DFT results

r2SCAN+rVV10 predicts that Pca2₁ Hf₀.₅Zr₀.₅O₂ with Y on 12.5% and Mo on 6.25% of the cation sites (stress-free, one quasi-random Hf13Zr13Y4Mo2O64 cell, uniform polarization reversal with the polar and spacer layers swapping roles) (remark: not checked against measurements) has a ferroelectric switching energy barrier of 25.8 meV per formula unit, a ΔE(reversed − initial), same dopant site occupancy of 6.2 meV per formula unit and a spontaneous polarization Ps (half the switched charge along c) of 46.6 μC/cm2.
GGA-PBEsol predicts that polar Pca2₁ Hf₀.₅Zr₀.₅O₂ with anion-site N at 3.12% and charge-compensating O vacancies at 1.56% of the O sites ((111) film at -2% biaxial strain, one quasi-random Hf16Zr16O61N2 cell, uniform polarization reversal with the polar and spacer layers swapping roles) (remark: not checked against measurements) has a ferroelectric switching energy barrier of 59.9 meV per formula unit, a ΔE(reversed − initial), same dopant site occupancy of 41.5 meV per formula unit and a spontaneous polarization Ps (half the switched charge along c) of 55.1 μC/cm2.
GGA-PBEsol gives wurtzite AlN alloyed with Li and Ta at 4.17% and 4.17% of the cation sites, respectively (stress-free, one quasi-random Al44Li2Ta2N48 cell, uniform polarization reversal through the layered hexagonal structure) (remark: not checked against measurements) a ferroelectric switching energy barrier of 130.0 meV per formula unit, a ΔE(reversed − initial), same dopant site occupancy of 4.4 meV per formula unit and a spontaneous polarization Ps (half the switched charge along c) of 129.5 μC/cm2.
DFT-LDA predicts that wurtzite ZnO:Y with 8.33% cation-site substitution and 4.17% of cation sites vacant for charge compensation (stress-free, one quasi-random Zn42Y4O48 cell, uniform polarization reversal through the layered hexagonal structure) (remark: not checked against measurements) has a ferroelectric switching energy barrier of 119.7 meV per formula unit and a ΔE(reversed − initial), same dopant site occupancy of -0.4 meV per formula unit.
GGA-PBEsol gives polar orthorhombic (Pca2_1) HfO₂, Mg on 3.12% of cation sites, compensating O vacancies on 1.56% of O sites, uncompensated O vacancies on 1.56% of O sites (stress-free, one quasi-random Hf31MgO62 cell, lowest unconstrained path found for polarization reversal in 32 formula units) (remark: not checked against measurements; may be too high; a path that begins at a vacancy wasn't tried) a ferroelectric switching energy barrier of 54.2 meV per formula unit.
DFT-LDA predicts that polar orthorhombic (Pca21) HfO₂ with Ti on 6.25% of the cation sites ((111) film at -2% biaxial strain, one quasi-random Hf30Ti2O64 cell, uniform polarization reversal with the polar and spacer layers swapping roles) (remark: not checked against measurements) has a ferroelectric switching energy barrier of 65.4 meV per formula unit, a ΔE(reversed − initial), same dopant site occupancy of 0.0 meV per formula unit and a spontaneous polarization Ps (half the switched charge along c) of 62.1 μC/cm2.
GGA-PBEsol predicts that the polar Pca2₁ phase of HfO₂ with 6.25 cat.% La and compensating vacancies on 1.56% of O sites ((111) film at 0% biaxial strain, one quasi-random Hf30La2O63 cell, uniform polarization reversal with the polar and spacer layers swapping roles) (remark: not checked against measurements; another path to the same state is lower) has a ferroelectric switching energy barrier of 74.3 meV per formula unit.
DFT-LDA predicts that the polar Pca2₁ phase of Hf₀.₅Zr₀.₅O₂ with 6.25 cat.% Sr and compensating vacancies on 3.12% of O sites ((001) film at 0% biaxial strain, one quasi-random Hf15Zr15Sr2O62 cell, uniform polarization reversal with oxygen crossing the cation planes, through Pbcm) (remark: not checked against measurements) has a ferroelectric switching energy barrier of 133.5 meV per formula unit, a ΔE(reversed − initial), same dopant site occupancy of 0.4 meV per formula unit and a spontaneous polarization Ps (half the switched charge along c) of 62.5 μC/cm2.
r²SCAN predicts that polar orthorhombic (Pca21) Hf0.5Zr0.5O2 with Lu on 6.25% of the cation sites and compensating vacancies on 1.56% of the O sites ((001) film at +2% biaxial strain, one quasi-random Hf15Zr15Lu2O63 cell, lowest unconstrained path found for polarization reversal in 32 formula units) (remark: not checked against measurements; the path passes a structure below both polar states) has a ferroelectric switching energy barrier of 6.9 meV per formula unit.
r²SCAN gives the polar Pca2₁ phase of Hf₀.₅Zr₀.₅O₂ with 3.12 cat.% Sr and compensating vacancies on 1.56% of O sites ((001) film at -1% biaxial strain, one quasi-random Zr16Hf15SrO63 cell, uniform polarization reversal with oxygen crossing the cation planes, through Pbcm) (remark: not checked against measurements) a ferroelectric switching energy barrier of 153.8 meV per formula unit, a ΔE(reversed − initial), same dopant site occupancy of 0.8 meV per formula unit and a spontaneous polarization Ps (half the switched charge along c) of 65.4 μC/cm2.
r²SCAN predicts that wurtzite GaN alloyed with Mg and Ti at 16.7% and 16.7% of the cation sites, respectively ((0001) film at -2% biaxial strain, one quasi-random Ga32Mg8Ti8N48 cell, lowest unconstrained path found for polarization reversal in 48 formula units) (remark: not checked against measurements) has a ferroelectric switching energy barrier of 97.6 meV per formula unit.
HSE06 on r2SCAN+rVV10 geometries gives ZrO₂, polar orthorhombic Pca21 structure, O sublattice 3.12% vacant with no charge compensation ((001) film at -2% biaxial strain, Zr32O62 cell, uniform polarization reversal with oxygen crossing the cation planes, through Pbcm) (remark: not checked against measurements) a ferroelectric switching energy barrier of 133.7 meV per formula unit.
r²SCAN predicts that wurtzite AlN alloyed with Ga and La at 8.33% and 8.33% of the cation sites, respectively (stress-free, one quasi-random Al40Ga4La4N48 cell, lowest unconstrained path found for polarization reversal in 48 formula units) (remark: not checked against measurements) has a ferroelectric switching energy barrier of 64.1 meV per formula unit.
r²SCAN predicts that the polar Pca2₁ phase of HfO₂ with 6.25 cat.% Sr and compensating vacancies on 3.12% of O sites ((001) film at 0% biaxial strain, one quasi-random Hf30Sr2O62 cell, uniform polarization reversal with the polar and spacer layers swapping roles) (remark: not checked against measurements) has a ferroelectric switching energy barrier of 70.9 meV per formula unit, a ΔE(reversed − initial), same dopant site occupancy of 53.4 meV per formula unit and a spontaneous polarization Ps (half the switched charge along c) of 43.9 μC/cm2.
r2SCAN+rVV10 gives polar orthorhombic (Pca21) ZrO₂ with Sn on 6.25% of the cation sites ((001) film at 0% biaxial strain, one quasi-random Zr30Sn2O64 cell, uniform polarization reversal with oxygen crossing the cation planes, through Pbcm) (remark: not checked against measurements) a ferroelectric switching energy barrier of 131.9 meV per formula unit, a ΔE(reversed − initial), same dopant site occupancy of 0.2 meV per formula unit and a spontaneous polarization Ps (half the switched charge along c) of 68.6 μC/cm2.
DFT-LDA gives polar orthorhombic (Pca21) Hf0.5Zr0.5O2 with Ga on 12.5% of the cation sites and compensating vacancies on 3.12% of the O sites ((111) film at 0% biaxial strain, one quasi-random Hf14Zr14Ga4O62 cell, uniform polarization reversal with oxygen crossing the cation planes, through Pbcm) (remark: not checked against measurements; includes an atom's hop to another site) a ferroelectric switching energy barrier of 131.4 meV per formula unit, a ΔE(reversed − initial), same dopant site occupancy of 18.3 meV per formula unit and a spontaneous polarization Ps (half the switched charge along c) of 75.5 μC/cm2.